Computed values

Q: What does HSE give for an O vacancy near the interface of amorphous SiO2 on β-Ga2O3(010) (3.7 Å into the β-Ga2O3 from interface 1, at a site bonded to 3 Ga) (remark: one site in one model; a metastable level; this method missed its lab check; includes rebonding)?
A: The vertical level above valence band of β-Ga2O3 (charge +1 to 0) is 4.16 eV, the E_rel (q: +1 → 0, after the vertical transition) is 1.34 eV, the vertical level above valence band of β-Ga2O3 (charge 0 to +1) is 0.85 eV, the E_rel (q: 0 → +1, after the vertical transition) is 1.97 eV and the mass-weighted distortion ΔQ (+1/0) is 9.3 amu^½ Å.

Q: What does HSE give for an O vacancy defect near the interface of an amorphous Al2O3 film with a β-Ga2O3(-201) substrate (6.0 Å from interface 1 on the β-Ga2O3 side, 4-fold Ga-coordinated site) (remark: one site in one model; a metastable level; this method missed its lab check)?
A: The vertical level above valence band of β-Ga2O3 (charge +1 to 0) is 4.00 eV, the E_rel (q: +1 → 0, after the vertical transition) is 1.16 eV, the vertical level above valence band of β-Ga2O3 (charge 0 to +1) is 1.54 eV, the E_rel (q: 0 → +1, after the vertical transition) is 1.31 eV and the mass-weighted distortion ΔQ (+1/0) is 3.9 amu^½ Å.